According to DD-PBE0 on HSE06 geometries, Cl on C's site next to Mg on Si's site in 4H-SiC (P63mc) (4H polytype, charge 0, spin 1/2, on the hexagonal site of C and the quasi-cubic site of Si, about C1 symmetry, nucleus: Si with 3 C at 1.83 Å, 1 Cl at 2.47 Å and 3 Si at 2.61 to 2.64 Å, with the most spin) (remark: the isotropic part lacks core polarization) has an isotropic ²⁹Si hyperfine coupling a of -99.9 MHz and an axial ²⁹Si hyperfine coupling b (A∥ = a + 2b) of -45.7 MHz.